Calculated properties

According to HSE06, a C interstitial adjacent to a vanadium dopant on a Si site in 4H-SiC (4H polytype, charge 0, spin 1/2, on the quasi-cubic site of Si, about Cs symmetry, nucleus: Si with 4 C at 1.85 to 1.89 Å, 3.33 Å from the atom with the most spin, mean of 2 alike) has a net spin on the atom (in its Voronoi cell) of 0.030 electrons, a net s spin on the atom (in its PAW sphere) of 0.007 electrons, a net p spin on the atom (in its PAW sphere) of 0.020 electrons and a net d spin on the atom (in its PAW sphere) of 0.002 electrons.